Calculations on Ca on Al's site next to Sc on Al's site in wurtzite AlN (P63mc) (charge +1, spin 1, about Cs symmetry, nucleus: Sc with 4 N at 2.02 to 2.08 Å, part of the defect, 4.7 Å from the atom with the most spin) with PBEsol on HSE06 geometries (remark: not checked against measurements) yield an eQV_zz/h at the ⁴⁵Sc nucleus of -12.6 MHz.
With HSE06 hybrid DFT, we obtain for Sc on Hf's site in HfO2 (Pca21) (charge +1, spin 1, about C1 symmetry, nucleus: Sc with 7 O at 2.08 to 2.28 Å, part of the defect, 2.15 Å from the atom with the most spin) (remark: not checked against measurements; a lower, rearranged state exists; the electron may be partly the host's own; the sign means little, as η is near 1) an eQV_zz/h at the ⁴⁵Sc nucleus of -14.6 MHz and an EFG asymmetry parameter η of 0.95.
With PBEsol on HSE06 geometries, we obtain for Sc on Hf's site next to Sc on Hf's site in HfZrO4 (Pc) (polar orthorhombic phase, Hf and Zr in alternate (001) planes, charge -1, spin 1/2, about C1 symmetry, nucleus: Sc with 7 O at 2.06 to 2.30 Å, part of the defect, 2.25 Å from the atom with the most spin) (remark: not checked against measurements; this charge is never the stable one) an eQV_zz/h at the ⁴⁵Sc nucleus of 13.8 MHz.